Simulation summary

Calculations on Fe4B3 (space group C2/c, no. 15) with SevenNet-l3i5 (machine-learned potential) yield an E_form of -0.37 eV/atom.
Calculations on ordered Zr0.5Ti0.5GeO4 (space group I-4, no. 82) with rSCAN (remark: doubtful: it includes the strain energy of another functional's geometry) yield an E_form of -2.62 eV/atom.
Calculations on a two-dimensional crystal of ordered ZrS0.5SeTe0.5 (space group Cm, no. 8) (1 layer) with rVV10 yield an E_form of -1.18 eV/atom.
Calculations on ordered Ba0.5Sr0.5CuSi (space group P-3m1, no. 164) with r²SCAN yield an E_form of -0.34 eV/atom.
Calculations on Ti5GeSb2 (space group I4/mcm, no. 140) with r²SCAN+D3(BJ)-ATM (remark: doubtful: it includes the strain energy of another functional's geometry) yield an E_form of -0.69 eV/atom.
Calculations on ScVFe2 (space group P4/mmm) with LDA (remark: doubtful: it includes the strain energy of another functional's geometry) yield an E_form of -0.24 eV/atom.
With r²SCAN+D3(BJ), we obtain for a two-dimensional crystal of ordered Hf0.5Zr0.5SeTe (space group Pm, no. 6) (1 layer) an E_form of -1.19 eV/atom.
Calculations on La4Au2Ag3 (space group P-3m1, no. 164) with r²SCAN+SOC (remark: doubtful: it includes the strain energy of another functional's geometry) yield an E_form of -0.51 eV/atom.
Calculations on a two-dimensional crystal of NiSe (nickel monoselenide) (space group R-3m, no. 166) (1 layer) with OFR2 (remark: doubtful: it includes the strain energy of another functional's geometry) yield an E_form of -0.26 eV/atom.
Calculations on ordered Cs0.5Rb0.5BrF (space group Cmcm, no. 63) with HSE06 yield an E_form of -1.87 eV/atom.
Calculations on Rb2CuAuBr6 (space group I4/mmm, no. 139) with TPSS (remark: doubtful: it includes the strain energy of another functional's geometry) yield an E_form of -0.93 eV/atom.
Calculations on VWMoRu (space group F-43m) with r²SCAN yield an E_form of -0.08 eV/atom.
With HSE06, we obtain for Mg5Zr4 (space group I4/mmm, no. 139) (remark: doubtful: it includes the strain energy of another functional's geometry) an E_form of 0.01 eV/atom.
With PBEsol, we obtain for Co4NiPt4Cu (space group Cm) an E_form of 0.01 eV/atom.
With LAK, we obtain for Mg8S3O2SeTe2 (space group Pmm2) (remark: doubtful: it includes the strain energy of another functional's geometry) an E_form of -1.56 eV/atom.
Calculations on Nb6Mo5Pt (space group Immm, no. 71) with HSE06 (remark: doubtful: it includes the strain energy of another functional's geometry) yield an E_form of -0.27 eV/atom.
Calculations on V9Mo (space group C2/m, no. 12) with PET-MAD-S 1.6 (machine-learned potential) yield an E_form of -0.05 eV/atom.
Calculations on MgCd2ZnS4 (space group R3m) with BLYP (remark: doubtful: it includes the strain energy of another functional's geometry) yield an E_form of -0.93 eV/atom.
With PET-OMat-S (machine-learned potential), we obtain for Hf2TiRu6Fe3C3 (space group C2/m) an E_form of -0.30 eV/atom.
Calculations on Nb2W5C7 (space group P-6m2, no. 187) with r²SCAN+SOC yield an E_form of -0.22 eV/atom.
With r²SCAN+D3(BJ), we obtain for ordered Hg0.4Zn0.6Te (space group R3m, no. 160) (remark: doubtful: it includes the strain energy of another functional's geometry) an E_form of -0.36 eV/atom.
Calculations on CaHfO3 (calcium hafnium oxide) (space group R-3, no. 148) with r²SCAN+D3(BJ) yield an E_form of -3.67 eV/atom. In experiments on CaHfO3 (Pnma), the formation enthalpy is -433 kcal/mol (298 K).
Calculations on Mg2Cd3Se2Te3 (space group I-4m2) with HSE06 yield an E_form of -0.83 eV/atom.
Calculations on Ag2HgGeS4 (space group I-4, no. 82) with LDA (remark: doubtful: it includes the strain energy of another functional's geometry) yield an E_form of -0.27 eV/atom.
With r²SCAN, we obtain for VSn2 (space group I4/mcm, no. 140) an E_form of 0.00 eV/atom.
With HSE06+D3(BJ), we obtain for a two-dimensional crystal of Bi3S4 (space group R-3m, no. 166) (1 layer) (remark: doubtful: it includes the strain energy of another functional's geometry) an E_form of -0.30 eV/atom.
Calculations on Ag7Cu3 (space group P4/mmm, no. 123) with HSE06 (remark: doubtful: it includes the strain energy of another functional's geometry) yield an E_form of 0.03 eV/atom.
Calculations on scheelite-type yttrium vanadate with HSE06 yield an E_form of -3.16 eV/atom.
With SevenNet-0+D3(BJ) (machine-learned potential), we obtain for ordered Zn0.5Cd0.25Hg0.25Te0.75Se0.25 (space group Cm, no. 8) an E_form of -0.35 eV/atom.
With HSE06, we obtain for BaPbFeNbO6 (space group F-43m, no. 216) an E_form of -2.32 eV/atom.
With r²SCAN, we obtain for Mg6Si2N (space group Fm-3m, no. 225) an E_form of -0.28 eV/atom.
Calculations on ordered Ga0.2Al0.8As0.4Sb0.6 (space group I-4m2, no. 119) with r²SCAN-L (remark: doubtful: it includes the strain energy of another functional's geometry) yield an E_form of -0.34 eV/atom.